Ba3SrO4 (space group Pm-3m); PBEsol (remark: doubtful: the cell and its end members may not have kept one structure); mixing energy relative to SrO and BaO in the Fm-3m structure 29.89 meV per atom